Calculated properties

We ran r2SCAN meta-GGA on the TaWMo4(100) surface in Cmmm (6.7-Å-thick slab) and found that its work function is 4.73 eV. We ran GAM on the ZrTiSn(100) surface in I4/mmm (7.9-Å-thick slab) and found that its work function is 3.92 eV. We ran rMS-RPBEl on the Pt2AuAg8(001) surface in C2/m (18.3-Å-thick slab) and found that its work function is 4.26 eV. We ran GGA-PBEsol on the Fe2PdNi2(100) surface in P4/mbm (6.7-Å-thick slab) and found that its work function is 4.46 eV. When the TaMo3C2N2(11-20) surface in P-6m2 (4.3-Å-thick slab) is calculated with GGA-PBEsol, the work function is 4.13 eV. When the Ru2Al3(101) surface in I4/mmm (12.0-Å-thick slab) is calculated with GGA-PBEsol, the work function is 4.06 eV. When a 2D sheet of In2Sb2Se3Te3 in P1 (1L) is calculated with rVV10 (remark: doubtful), the work function is 5.40 eV. We ran GGA-PBEsol on the Pt2Pd2Ni5(001) surface in C2/m (11.0-Å-thick slab) and found that its work function is 5.29 eV. We ran optB88-vdW on the LaNiRuGe2(100) surface in I-4m2 (8.1-Å-thick slab) (remark: doubtful: the cells may differ in a second way, such as a distortion that only some of them made, so their differences needn't come from the stated change) and found that its work function is 3.87 eV. We ran r2SCAN meta-GGA on the (110) surface of CaPtAl4 in Cmcm (8.1 Å film) (remark: doubtful: the cells may differ in a second way, such as a distortion that only some of them made, so their differences needn't come from the stated change) and found that its work function is 3.75 eV. When the V9W(010) surface in P21/m (8.4-Å-thick slab) is calculated with r2SCAN meta-GGA, the work function is 4.88 eV. We ran r2SCAN meta-GGA on the RuAgO4(010) surface in P-1 (9.6-Å-thick slab) and found that its work function is 5.60 eV. When the RuRh4(10-11) surface in R-3m (4.6-Å-thick slab) is calculated with GGA-PBEsol, the work function is 5.14 eV. When the CaRuCuSi2(100) surface in I-4m2 (9.9-Å-thick slab) is calculated with DFT-LDA, the work function is 4.23 eV. When the (10-10) surface of TiTaAl in P63/mmc (15.8 Å film) is calculated with HSE06 hybrid DFT, the work function is 3.95 eV. We ran HISS on a (10-10) film of Sc2InN (about 14 Å thick (on the ordered crystal's own axes), with Tl for the outermost In) and found that its work function is 3.39 eV. When the URh2Ge2(100) surface in P4/nmm (8.3-Å-thick slab) is calculated with r2SCAN meta-GGA (remark: not the ground state), the work function is 4.32 eV. We ran DFT-LDA on the V7Si(100) surface in I4/mmm (8.4-Å-thick slab) and found that its work function is 4.97 eV. When the Rh3Si(101) surface in I4/mcm (10.8-Å-thick slab) is calculated with r2SCAN meta-GGA, the work function is 4.86 eV. We ran vdW-DF on the Ti3FeIr2(110) surface in P4/mmm (10.3-Å-thick slab) (remark: doubtful: the pseudopotential, basis or grid may have caused an error) and found that its work function is 3.87 eV. We ran r2SCAN meta-GGA on the (11-20) surface of Cr2AlC (chromium aluminum carbide) in R-3m (4.2-Å-thick slab) and found that its work function is 4.25 eV. When the Y3Sb2Te(10-10) surface in P-3m1 (11.2-Å-thick slab) is calculated with BLYP, the work function is 3.09 eV. When the (311) surface of Ni3In in Pm-3m (6.7 Å film) is calculated with DFT-LDA (remark: doubtful), the work function is 4.61 eV. We ran WC on a (10-11)-oriented film of MgZr2 (around 14 angstroms thick, outermost magnesium swapped out for indium) and found that its work function is 3.53 eV.